First-principles data

CuPt-ordered In$_{0.5}$Ga$_{0.5}$As, -1% biaxial strain in the (0001) plane | DFT (PBEsol) | lowest q = 0 optical phonon frequency ν$_{opt}$ (minus sign if imaginary): 46.48 cm^-1
hcp Ir (space group P63/mmc), +1% biaxial strain in the (0001) plane | r2SCAN meta-GGA | lowest q = 0 optical phonon frequency ν$_{opt}$ (minus sign if imaginary): 122.7 cm^-1
4H-ZnS (space group P6$_{3}$mc, #186), +1.6% biaxial strain in the (0001) plane | PET-OMat-S+D3(BJ) (machine-learned potential) | lowest q = 0 optical phonon frequency ν$_{opt}$ (minus sign if imaginary): 56.86 cm^-1
CuZn$_{4}$As$_{3}$ (space group P$\bar{6}$m2, #187) | MACE-MPA-0 (machine-learned potential) (remark: doubtful: it relaxed to a cell whose proportions differ from the given one's by over 8%) | lowest q = 0 optical phonon frequency ν$_{opt}$ (minus sign if imaginary): -65.33 cm^-1
L12 NbCo3 (space group Pm-3m) | DFT (PBE) | lowest q = 0 optical phonon frequency ν$_{opt}$ (minus sign if imaginary): 183.6 cm^-1
Mg$_{4}$SnSiO$_{8}$ (space group F$\bar{4}$3m, #216), +3% biaxial strain in the (001) plane | DFT (PBE) | lowest q = 0 optical phonon frequency ν$_{opt}$ (minus sign if imaginary): 127.3 cm^-1 | average ε$_{∞}$: 3.429 | zero-frequency electronic refractive index (directional average): 1.852 | n$_{e}$ − n$_{o}$: -0.024
hcp Rh | GFN1-xTB (tight binding) | lowest q = 0 optical phonon frequency ν$_{opt}$ (minus sign if imaginary): 91.10 cm^-1
Mg$_{3}$Zn$_{3}$TeS$_{2}$Se$_{3}$ (space group P31m, #157) | DFT (PBE) | lowest q = 0 optical phonon frequency ν$_{opt}$ (minus sign if imaginary): 55.26 cm^-1 | average ε$_{∞}$: 5.891 | zero-frequency electronic refractive index (directional average): 2.427
TiVNbN$_{3}$ (space group P3m1, #156) | PET-OMat-S (machine-learned potential) | lowest q = 0 optical phonon frequency ν$_{opt}$ (minus sign if imaginary): 120.2 cm^-1
ordered Sn$_{0.1}$Ge$_{0.9}$ (space group Imm2, #44) | PET-OMat-S (machine-learned potential) | lowest q = 0 optical phonon frequency ν$_{opt}$ (minus sign if imaginary): 50.46 cm^-1
ordered Hg$_{0.75}$Zn$_{0.25}$Te (space group P$\bar{4}$m2, #115), +2.4% biaxial strain in the (001) plane | r2SCAN meta-GGA | lowest q = 0 optical phonon frequency ν$_{opt}$ (minus sign if imaginary): 22.81 cm^-1
InAlO$_{3}$ (space group R3m, #160), -2.25% biaxial strain in the (10-10) plane, other dimensions held | MACE-MPA-0 (machine-learned potential) | lowest q = 0 optical phonon frequency ν$_{opt}$ (minus sign if imaginary): 183.3 cm^-1